Simulation summary

At the r2SCAN+U level, NiMoO(PO₄)₂ (No. 62) shows a nearest neighbours (P–O) of 1.50 Å, a nearest neighbours (Mo–O) of 1.75 Å and a nearest neighbours (Ni–O) of 1.97 Å.
At the r2SCAN meta-GGA level, MgHf₂In₃ (No. 65) shows a states at the Fermi level of 0.33 per eV per atom.
According to r2SCAN meta-GGA, CaCu₂GaAl (No. 129) has a resistivity times mean free path along worst axis of 18.2 ×10⁻¹⁶ Ω m².
According to r2SCAN meta-GGA, CaAlGe (No. 62) has a formation energy of -0.50 eV/atom.